{"formula": "gas-phase reaction Se(SMe)2 → Se(SMe) + SMe", "xc": "CCSD(T)//PBE0-D3(BJ)", "remark": "not checked against measurements", "bond dissociation enthalpy at 298 K [kJ/mol]": 204.5}
{"formula": "gas-phase reaction MoCpMe(CO)3 → MoCpMe(CO)2 + CO", "xc": "r2SCAN-D4//PBE0-D3(BJ)", "remark": "this method missed its lab check", "bond dissociation enthalpy at 298 K [kJ/mol]": 177.7}
{"formula": "the gas-phase reaction Zr(vinyl)4 → Zr(vinyl)3 + vinyl", "xc": "CCSD(T)//PBE0-D3(BJ)", "remark": "not checked against measurements", "bond dissociation enthalpy at 298 K [kJ/mol]": 311.5}
{"formula": "gas-phase reaction YCl3(AsH3) → YCl3 + AsH3", "xc": "r2SCAN-D4//PBE0-D3(BJ)", "remark": "not checked against measurements", "bond dissociation enthalpy at 298 K [kJ/mol]": 68.2}
{"formula": "gas-phase reaction Ti(SiCl3)(NMe2)3 → Ti(NMe2)3 + SiCl3", "xc": "ωB97M-V//PBE0-D3(BJ)", "remark": "not checked against measurements; unsure, as CCSD(T) disagrees", "bond dissociation enthalpy at 298 K [kJ/mol]": 280.6, "Gibbs energy of reaction at 298 K and 1 bar [kJ/mol]": 223, "Gibbs energy of reaction at 500 K and 1 bar [kJ/mol]": 182, "Gibbs energy of reaction at 700 K and 1 bar [kJ/mol]": 142}
{"formula": "the gas-phase reaction YCp2(NEt2) → YCp2 + NEt2", "xc": "ωB97M-V//PBE0-D3(BJ)", "remark": "not checked against measurements", "bond dissociation enthalpy at 298 K [kJ/mol]": 354.3, "Gibbs energy of reaction at 298 K and 1 bar [kJ/mol]": 297, "Gibbs energy of reaction at 500 K and 1 bar [kJ/mol]": 255, "Gibbs energy of reaction at 700 K and 1 bar [kJ/mol]": 215}
{"formula": "gas-phase reaction MnCp(CO)2(thf) → MnCp(CO)2 + THF", "case": "thf: tetrahydrofuran", "xc": "ωB97M(2)//PBE0-D3(BJ)", "remark": "this method missed its lab check; far from the other functionals; a ground state's spin is unsure", "bond dissociation enthalpy at 298 K [kJ/mol]": 163.6}
{"formula": "gas-phase reaction Cd(NEtMe)2 → Cd(NEtMe) + NEtMe", "xc": "r2SCAN-D4//PBE0-D3(BJ)", "remark": "not checked against measurements", "bond dissociation enthalpy at 298 K [kJ/mol]": 189.4}